{"compound": "Br adatom on a bare Ru(0001) slab", "system": "θ = 0.99 nm⁻²", "method": "RPBE", "shortest bond from adsorbate Br to surface Ru [Å]": 2.63}
{"compound": "low-density amorphous InGaZnO4 (4.75 g/cm³) with one O atom replaced by N", "system": "O site originally coordinated by three Zn at 1.95, 2.00 and 2.05 Å and one In at 2.06 Å", "method": "DD-PBE0", "remark": "a learned potential made the glass; not checked against measurements, and a related check on crystals missed; a single hole may be bound too weakly; one site in one model", "effective correlation energy U [eV]": -0.05}